DFT results

an O vacancy near the o-Hf<sub>0.5</sub>Zr<sub>0.5</sub>O<sub>2</sub>(100)/a-SiO<sub>2</sub> interface (in orthorhombic Hf<sub>0.5</sub>Zr<sub>0.5</sub>O<sub>2</sub>, 0.7 Å from interface 1, at a mixed 1Hf/1Zr coordinated site) was studied in HSE06 (remark: one site in one model; a lower state of another sort isn't counted; this method missed its lab check), where its trap energy above the o-Hf<sub>0.5</sub>Zr<sub>0.5</sub>O<sub>2</sub> valence band maximum, +2/+1 transition equals 4.43 eV, its adiabatic (+2/+1) trap level below the orthorhombic Hf<sub>0.5</sub>Zr<sub>0.5</sub>O<sub>2</sub> conduction band equals 1.14 eV, its defect level (+2/+1) above E<sub>V</sub> of a-SiO<sub>2</sub> equals 5.00 eV and its thermodynamic transition level (+2/+1), energy below the conduction band minimum of amorphous SiO<sub>2</sub> equals 2.47 eV. Within HISS, a V_O–2H complex near the o-Hf<sub>0.5</sub>Zr<sub>0.5</sub>O<sub>2</sub>(100)/a-Al<sub>2</sub>O<sub>3</sub> interface (at a depth of 0.7 Å in amorphous Al<sub>2</sub>O<sub>3</sub> from interface 1) (remark: one site in one model; a metastable level in HSE06; the same calculation in HSE06 missed its lab check) is found to have a trap energy above the o-Hf<sub>0.5</sub>Zr<sub>0.5</sub>O<sub>2</sub> valence band maximum, +2/+1 transition of 5.77 eV and a trap energy above the o-Hf<sub>0.5</sub>Zr<sub>0.5</sub>O<sub>2</sub> valence band maximum, +1/0 transition of 3.20 eV.